| Crystal | Symmetry | Method | Remark | Energy relative to the ordered I-42m structure [meV atom⁻¹] |
|---|---|---|---|---|
| Li2HgBr4 (lithium mercury bromide) | No. 39 | DFT (r2SCAN) | - | 16.64 |
| Mg2AuInS4 (magnesium gold indium sulfide) | No. 25 | DFT (r2SCAN) | doubtful: it includes the strain energy of another functional's geometry | 44.73 |
| Cu2CdHfSe4 (copper cadmium hafnium selenide) | No. 1 | DFT-PBEsol | - | 60.16 |
| Zn2CrS4 (zinc chromium sulfide) | No. 1 | r2SCAN+rVV10 | not the ground state; doubtful: it includes the strain energy of another functional's geometry | 115.0 |
| Cd4AsSe2I | No. 39 | DFT (LDA) | doubtful: it includes the strain energy of another functional's geometry | 2.838 |
| NaHg2GaS4 | Ama2 | optB88-vdW | doubtful: it includes the strain energy of another functional's geometry | 28.76 |
| BeZnPb2As4 (beryllium zinc lead arsenide) | No. 5 | DFT (r2SCAN) | - | -4.708 |
| MgHg3Se4 (magnesium mercury selenide) | No. 25 | hybrid DFT (HSE06) | doubtful: it includes the strain energy of another functional's geometry | -1.006 |
| AgHg2InSe4 (silver mercury indium selenide) | No. 5 | PBE0 | doubtful: it includes the strain energy of another functional's geometry | 3.549 |
| HgBeGe2As4 | No. 40 | DFT (r2SCAN) | - | 5.396 |
| Cu2MoSe4 (copper molybdenum selenide) | No. 5 | DFT (LDA) | doubtful: it includes the strain energy of another functional's geometry | 73.70 |
| MgGa2Te4 (magnesium gallium telluride) | No. 5 | revTPSS | - | -20.38 |